First-principles data

| formula | space group | functional | mean electron effective mass [m_e] |
|---|---|---|---|
| ordered Sc<sub>0.5</sub>In<sub>0.5</sub>N | Fd-3m | PW91 | 0.24 |